crystal, space group, case, functional, remark, result, measured
In6Te7Se, R3m, far pair, DFT-LDA, doubtful, DOS within ~0.4 eV of EF 0.264 states/eV per atom, -
Ge3N4, P31c, -, GGA-PBE, doubtful, harmonic average of the effective mass of holes over crystal directions 1.374 m_0, -
PbCdSeTe(11-20) surface, No. 160, 4.3 Å thick layer, r²SCAN, -, VBM depth below vacuum 5.32 eV, -
cuprite-type Ag2O, Pn-3m, "(111) surface, 8.0 Å film", r²SCAN, -, computed E_gap 0.74 eV, bulk Ag2O (Pn-3m): band gap 1.2 eV
Sr4Au4AsPBi2, No. 44, "V_Bi× defect, supercell of 24 atoms", GGA-PBEsol, -, average outward relaxation of the first-neighbor shell around the defect -0.994 angstrom; maximum host-atom displacement 1.007 angstrom, -
PtSTe(11-20) surface, No. 156, 3.8 Å thick layer, GGA-PBEsol, -, VBM depth below vacuum 4.58 eV, -
Pa3Sb4, No. 220, -, r²SCAN, -, heat of formation -0.62 eV atom⁻¹, -
AuCu2Sn3(110) surface, No. 12, 8.2 Å thick layer, DFT-LDA, -, work function 4.51 eV, -